First-principles data

| Compound | Space group | System | Functional | Remark | Result |
|---|---|---|---|---|---|
| Ga5Sb2AsTe3 | Pmm2 | - | PBEsol | without LO-TO splitting | maximum zone-center phonon frequency (no LO-TO splitting) 251 1/cm |
| Ga₆In₂N | Fm-3m, no. 225 | - | HSE06 | - | computed band-gap energy 0.00 eV |
| C₂H₁₂B₂N₂ | P2₁/c, no. 14 | at 2 GPa | HSE06+D3 | - | computed band-gap energy 7.64 eV |
| FeCo₂Ga | P4/mmm, no. 123 | - | PBEsol | - | incompressibility 210 GPa |
| YRhH₆ | R-3m, no. 166 | - | PBEsol | - | average electron effective mass 0.51 m_e |
| Ga₂Al₄N₃As₃ | P3m1, no. 156 | - | PBEsol | without LO-TO splitting | maximum zone-center phonon frequency (no LO-TO splitting) 696 1/cm |
| Ba2HfNbSe6 | P4/mmm | - | r²SCAN | - | R(589 nm) 44.78 %; refractive index at a wavelength of 589 nm 3.027; k (589 nm) 2.390; refractive index at a wavelength of 193 nm 1.702; k (193 nm) 1.517 |
| FeC₄N₆ | P4₂/mnm, no. 136 | - | PET-OMat-S+D3(BJ) (machine-learned potential) | - | incompressibility 71 GPa |